Computed values

| crystal | symmetry | method | electron effective mass [electron masses] |
|---|---|---|---|
| ordered Mg0.5Cd0.5SnO3 | R3 | DFT (r2SCAN) | 0.25 |